First-principles data

When Mg2In5Bi5 (C2/m) is calculated with r2SCAN+rVV10, the total DOS at the Fermi energy calculated with SOC is 0.31 per eV per atom.